DFT results

1. m-zirconium oxide, Ge_Zr-Mg_Zr pair: r2SCAN minimum computed energy of the pair at 4.56 Å relative to the pair at its shortest separation (total charge -2) 0.19 eV
2. B4 zinc(II) oxide, S_O-Sn_Zn pair: r2SCAN minimum computed energy of the pair at 3.23 Å relative to the pair at its shortest separation (total charge +2) -0.20 eV, minimum computed energy of the pair at 3.79 Å relative to the pair at its shortest separation (total charge +2) -0.04 eV, minimum computed energy of the pair at 4.57 Å relative to the pair at its shortest separation (total charge +2) 0.00 eV
3. α-aluminium oxide, Ca_Al-N_O pair: r2SCAN minimum computed energy of the pair at 3.22 Å relative to the pair at its shortest separation (total charge -2) -0.81 eV, minimum computed energy of the pair at 3.43 Å relative to the pair at its shortest separation (total charge -2) -0.96 eV, minimum computed energy of the pair at 3.56 Å relative to the pair at its shortest separation (total charge -2) -0.69 eV, minimum computed energy of the pair at 3.86 Å relative to the pair at its shortest separation (total charge -2) -0.60 eV, minimum computed energy of the pair at 4.16 Å relative to the pair at its shortest separation (total charge -2) -0.47 eV, minimum computed energy of the pair at 4.33 Å relative to the pair at its shortest separation (total charge -2) -0.65 eV
4. wurtzite GaN [P63mc], Be on Ga's site next to P on N's site: r2SCAN (remark: Be_Ga–P_N can rearrange into a lower defect) minimum computed energy of the pair at 3.23 Å relative to the pair at its shortest separation (total charge -1) 0.52 eV, minimum computed energy of the pair at 3.73 Å relative to the pair at its shortest separation (total charge -1) 0.40 eV, minimum computed energy of the pair at 3.74 Å relative to the pair at its shortest separation (total charge -1) 0.37 eV, minimum computed energy of the pair at 4.54 Å relative to the pair at its shortest separation (total charge -1) 0.27 eV
5. beta-gallia, F_O-Ge_Ga pair: r2SCAN minimum computed energy of the pair at 3.53 Å relative to the pair at its shortest separation (total charge +2) -0.33 eV, minimum computed energy of the pair at 3.65 Å relative to the pair at its shortest separation (total charge +2) -0.44 eV, minimum computed energy of the pair at 4.4 Å relative to the pair at its shortest separation (total charge +2) -0.45 eV
6. zinc-blende carborundum, Al_Si-P_Si pair: r2SCAN minimum computed energy of the pair at 4.36 Å relative to the pair at its shortest separation (total charge 0) 0.16 eV
7. zinc-blende gallium(III) arsenide [#216], In_Ga-V_Ga pair: r2SCAN (remark: In_Ga–v_Ga can rearrange into a lower defect) minimum computed energy of the pair at 5.67 Å relative to the pair at its shortest separation (total charge -3) 0.04 eV
8. m-hafnium dioxide, N_O-Nb_Hf pair: r2SCAN minimum computed energy of the pair at 4.6 Å relative to the pair at its shortest separation (total charge 0) 0.51 eV, minimum computed energy of the pair at 4.92 Å relative to the pair at its shortest separation (total charge 0) 0.53 eV
9. hexagonal germanium oxide, N_O-N_O pair: r2SCAN minimum computed energy of the pair at 3.93 Å relative to the pair at its shortest separation (total charge -2) 0.01 eV
10. molybdenite (molybdenum(IV) sulfide) [#194], Cl_S-Se_S pair: r2SCAN minimum computed energy of the pair at 4.44 Å relative to the pair at its shortest separation (total charge +1) -0.03 eV, minimum computed energy of the pair at 4.77 Å relative to the pair at its shortest separation (total charge +1) 0.01 eV
11. zircon-type hafnium orthosilicate, F_O-V_Hf pair: r2SCAN minimum computed energy of the pair at 4.04 Å relative to the pair at its shortest separation (total charge -3) 1.51 eV, minimum computed energy of the pair at 4.24 Å relative to the pair at its shortest separation (total charge -3) 1.10 eV, minimum computed energy of the pair at 4.35 Å relative to the pair at its shortest separation (total charge -3) 1.28 eV, minimum computed energy of the pair at 4.53 Å relative to the pair at its shortest separation (total charge -3) 1.13 eV, minimum computed energy of the pair at 4.89 Å relative to the pair at its shortest separation (total charge -3) 1.25 eV
12. elemental silicon-I, Ge_Si-Te_Si pair: r2SCAN minimum computed energy of the pair at 3.85 Å relative to the pair at its shortest separation (total charge +2) 0.06 eV, minimum computed energy of the pair at 4.52 Å relative to the pair at its shortest separation (total charge +2) 0.05 eV, minimum computed energy of the pair at 5.45 Å relative to the pair at its shortest separation (total charge +2) 0.05 eV